Crystal	System	Functional	Remark	Result
a-InGaZnO (In:Ga:Zn = 2:1:3)	O atom (bonded to 1 In and 3 Zn at 1.93 to 2.21 Å), pristine, quenched model 6	HSE06 on r2SCAN geometries	such values missed their lab check; a learned potential made the glass	¹⁷O quadrupolar coupling constant C_Q 4.04 MHz
amorphous GaZnO_x (Ga/Zn = 1/1)	O atom (bonded to 2 Ga and 1 Zn; 2.73 Å from the defect) at an O vacancy holding one H (charge -1; as H on metal; the missing O was bonded to 2 Ga and 1 Zn; nearest metals Ga at 1.8 Å, Ga at 1.8 Å, Zn at 2.4 Å, Zn at 3.0 Å and Zn at 3.3 Å)	HSE06 on r2SCAN geometries	such values missed their lab check; a learned potential made the glass; metals trap two of the electrons	¹⁷O quadrupolar coupling constant C_Q 4.92 MHz
a-InGaZnO (In:Ga:Zn = 2:3:1)	O atom (bonded to 1 In and 2 Ga; 2.81 Å from the defect) at an O vacancy holding one H (charge +1; as H on metal; the missing O was bonded to 1 In, 2 Ga and 1 Zn; nearest metals Ga at 2.0 Å, Zn at 2.1 Å, In at 2.3 Å, Ga at 2.4 Å and Ga at 3.4 Å)	LAK on r2SCAN geometries	such values missed their lab check; a learned potential made the glass; includes a lasting rearrangement of the glass	¹⁷O quadrupolar coupling constant C_Q 5.25 MHz
amorphous In-Ga oxide (In:Ga = 1:1)	O atom (bonded to 3 Ga at 1.87 to 2.01 Å), defect-free, quenched sample 7	r²SCAN	such values missed their lab check; a learned potential made the glass	¹⁷O quadrupolar coupling constant C_Q 5.05 MHz; ηQ 0.30
a-InGaZnO (In:Ga:Zn = 1:1:4)	O atom (bonded to 2 In and 2 Zn at 1.97 to 2.27 Å), pristine, quenched model 6	HSE06 on r2SCAN geometries	such values missed their lab check; a learned potential made the glass	¹⁷O quadrupolar coupling constant C_Q -2.41 MHz
amorphous InZnO_x (In/Zn = 2/1)	O atom (bonded to 2 In and 1 Zn; 2.98 Å from the defect) at an O vacancy holding one H (charge -1; as H on metal; the missing O was bonded to 3 In; nearest metals In at 1.7 Å, In at 2.3 Å, In at 2.5 Å, In at 3.0 Å and In at 3.0 Å)	r²SCAN	such values missed their lab check; a learned potential made the glass; the structure isn't a minimum in HSE06; it may ionize in a larger cell; metals trap two of the electrons, and in HSE06 such forms are almost never as stable as charge +1	¹⁷O quadrupolar coupling constant C_Q 4.54 MHz; ηQ 0.73
amorphous InGaO_x (In/Ga = 1/2)	O atom (bonded to 1 In and 2 Ga; 2.57 Å from the defect) at an O vacancy holding one H (charge -1; as H on metal; the missing O was bonded to 3 Ga; nearest metals Ga at 1.9 Å, Ga at 2.2 Å, Ga at 2.5 Å, Ga at 2.5 Å and Ga at 2.9 Å)	r²SCAN	such values missed their lab check; a learned potential made the glass; metals trap two of the electrons, and in HSE06 such forms are almost never as stable as charge +1; includes a lasting rearrangement of the glass	¹⁷O quadrupolar coupling constant C_Q 4.39 MHz; ηQ 0.19
amorphous InGaO_x (In/Ga = 2/1)	O atom (bonded to 4 In at 2.10 to 2.33 Å), pristine, quenched model 3	r²SCAN	such values missed their lab check; a learned potential made the glass	¹⁷O quadrupolar coupling constant C_Q 2.75 MHz; ηQ 0.41
a-InGaZnO (In:Ga:Zn = 1:3:6)	O atom (bonded to 1 In, 1 Ga and 2 Zn; 3.37 Å from the defect) at an O vacancy (charge +2; the missing O was bonded to 2 Ga and 1 Zn; nearest metals Ga at 2.0 Å, Zn at 2.5 Å, Zn at 3.1 Å, Ga at 3.2 Å and Zn at 3.4 Å)	LAK on r2SCAN geometries	such values missed their lab check; a learned potential made the glass; includes a lasting rearrangement of the glass	¹⁷O quadrupolar coupling constant C_Q -3.45 MHz
a-InGaZnO (In:Ga:Zn = 5:1:6)	O atom (bonded to 4 In; 3.44 Å from the defect) at an O vacancy with one H 2.5 Å away (charge -1; as H on metal; the missing O was bonded to 3 In; the metals nearest to the vacant site are In at 1.9 Å, In at 2.2 Å, In at 2.4 Å, In at 2.5 Å and Ga at 3.6 Å)	r²SCAN	such values missed their lab check; a learned potential made the glass; it may ionize in a larger cell; metals trap two of the electrons, and in HSE06 such forms are almost never as stable as charge +1; includes a lasting rearrangement of the glass	¹⁷O quadrupolar coupling constant C_Q 2.29 MHz; ηQ 0.73
a-InGaZnO (In:Ga:Zn = 3:1:1)	O atom (bonded to 1 In and 2 Ga at 1.84 to 2.10 Å), pristine, quenched model 5	HSE06 on r2SCAN geometries	such values missed their lab check; a learned potential made the glass	¹⁷O quadrupolar coupling constant C_Q 5.80 MHz
amorphous In-Zn oxide (In:Zn = 5:1)	O atom (bonded to 3 In at 2.08 to 2.15 Å), defect-free, quenched sample 6	HSE06 on r2SCAN geometries	such values missed their lab check; a learned potential made the glass; the sign means little, as η is near 1	¹⁷O quadrupolar coupling constant C_Q 2.88 MHz